First-principles data

Crystal & Space group & System & Theory & Remark & Result \\
\hline
copper dialuminide & I4/mcm & B atoms randomly occupying interstitial sites, N$_{defects}$/N$_{sites}$ = 6.2/100 & DFT-PBEsol & the interstitials may not be on their most stable site & shortest B–B distance 3.37 Å; shortest B–Cu distance 2.08 Å; shortest B–Al distance 2.04 Å; shortest Cu–Cu distance 2.34 Å; shortest Cu–Al distance 2.38 Å; shortest Al–Al distance 2.52 Å \\
amorphous Ga2O3 & - & Ga atom (bonded to 4 O at 1.83 to 1.91 Å) (the higher in coupling of 2 such), defect-free, quenched sample 5 & r²SCAN with semicore states & such values missed their lab check; a learned potential made the glass & C_Q(⁷¹Ga) 17.1 MHz \\
*CH$_2$CH → *C$_2$H$_2$ + *H over Rh(100) & - & - & optB88-vdW//rev-vdW-DF2 & the same calculation in rev-vdW-DF2 missed its lab check & activation energy (E$_a$) relative to the adsorbed reactant state 0.12 eV \\
reaction H$_2$O + SiF$_3$(OGa(OH)$_2$(H$_2$O)) → SiF$_3$(OH) + Ga(OH)$_3$(H$_2$O) in aqueous solution & - & pure water as a continuum only, non-dissociated solutes at 1 mol/L & ωB97M-V/C-PCM//B3LYP-D4 & checked against only a few measurements & change in Gibbs energy on reaction at 25 °C 20.9 kJ/mol \\
c-boron nitride & - & Co$_{B}$, charge 0, spin 1, about Cs symmetry, nucleus: B with 4 N at 1.55 to 1.58 Å, 2.58 Å from the atom with the most spin, mean of 2 alike & PBEsol on HSE06 geometries & - & ¹¹B Fermi contact term A$_{iso}$ 0.69 MHz; ¹¹B anisotropic hyperfine constant b (A∥ = a + 2b) 1.16 MHz; nuclear quadrupole coupling constant of ¹¹B -0.21 MHz; net spin within the atom's Voronoi cell 0.005 electrons \\
H-terminated Si(111) (one H per surface Si atom) & - & etch step H2O2(g) → H2O (near the surface, with no covalent bond to it) + O (on a further Si), with the surface's Si-Si parted, and Si-H formed (the first reaction of H2O2 near the Si-Si back bond of (*Si)3Si(OH)), 1.15 nm² supercell & transition-state theory on RPBE//r²SCAN+rVV10 & r2SCAN+rVV10 missed its lab check on barriers; another bond may react more easily & log base 10 of the number of barrier crossings per second per open site from the gas at 25 °C and 1 Torr -10.3; log base 10 of the number of barrier crossings per second per open site from the gas at 250 °C and 1 Torr -5.2; log base 10 of the number of barrier crossings per second per open site from the gas at 600 °C and 1 Torr -2.2 \\
oxygen atom adsorbed on the (100) surface of iridium & - & O at its most stable site, 1.7 atoms/nm² & rev-vdW-DF2 & the real surface reconstructs, unlike this one & O z-coordinate relative to the top atoms of the clean slab (positive towards vacuum) 1.38 Å; O–Ir nearest-neighbour distance 1.94 Å; O Bader charge -0.69 e \\
RhCl/RhAl(110) adsorption system (Al/Rh-terminated, 5.9 Al(CH$_3$)/nm² preadsorbed) & - & 1.01 nm² surface supercell & rev-vdW-DF2 & this method missed its lab check on clean surfaces & formation energy (reference species: Rh(s), HCl(g), H$_2$(g)) -1.39 eV; ΔΔE_ads vs. clean surface (positive = weaker binding) -1.24 eV \\
periclase (magnesium oxide) & - & B$_{Mg}$, N↑ − N↓ equivalent to 0 μB at q = +1 and 1 μB at q = 0 & HISS & such values missed their lab check & lattice relaxation energy in charge state +1, starting from the relaxed structure of charge state 0 2.17 eV; S$_{HR}$ in charge state +1, from the geometry of charge state 0 26; effective vibrational quantum ħΩ at charge +1 along the generalized coordinate Q between charge states +1 and 0 81 meV; effective vibrational quantum ħΩ at charge 0 along the generalized coordinate Q between charge states +1 and 0 81 meV; emission linewidth at 0 K for hole capture by the 0 charge state 0.95 eV \\
amorphous InZnO_x (In/Zn = 1/5) & - & O atom (neighbours Zn at 1.97 Å (which has 4 O), Zn at 1.98 Å (5 O), Zn at 2.07 Å (4 O), In at 2.16 Å (5 O); 2.86 Å from the defect) at an O vacancy (charge +2; the missing O was bonded to 2 In and 2 Zn; nearest metals In at 1.8 Å, Zn at 2.2 Å, Zn at 2.5 Å, In at 2.9 Å and Zn at 3.2 Å) & r²SCAN with half a core hole & such values missed their lab check; a learned potential made the glass & defect-induced shift of the same atom's O K-edge onset -2.14 eV; shift in the center of gravity of the O K-edge absorption relative to the same atom without the defect -0.16 eV \\
V_O+F near the interface of the Hf$_{0.5}$Zr$_{0.5}$O$_2$/SiO$_2$/Si(001) stack & - & 0.1 Å into the amorphous SiO2 from interface 2, the first interface of SiO2 with Hf0.5Zr0.5O2 & DFT-r2SCAN & one site in one model; not checked against measurements & energy gained by binding F, relative to interstitial F 1.5 Å into a-SiO$_2$, for E$_F$ at the Si valence-band edge 0.99 eV; fluorine binding energy relative to the interstitial 1.5 Å inside amorphous SiO$_2$, with the Fermi level at the middle of the Si band gap (positive if bound) 0.99 eV; E$_b$ (>0 bound) vs. interstitial F at 1.5 Å in a-SiO$_2$, E$_F$ = E$_{CBM}$(Si) 0.88 eV \\
Ta(HCl)NCl$_3$* → TaNCl$_3$* + HCl* on the N-terminated ε-TaN(10$\bar{1}$1) surface & - & - & harmonic transition-state theory on optB88-vdW//rev-vdW-DF2 & the same calculation in rev-vdW-DF2 missed its lab check on barriers; a reactant or product has no intact minimum & log10 of the forward rate constant in s⁻¹ at 200 °C 11.8; log10 of the forward rate constant in s⁻¹ at 300 °C 12.1; log10 of the forward rate constant in s⁻¹ at 400 °C 12.3 \\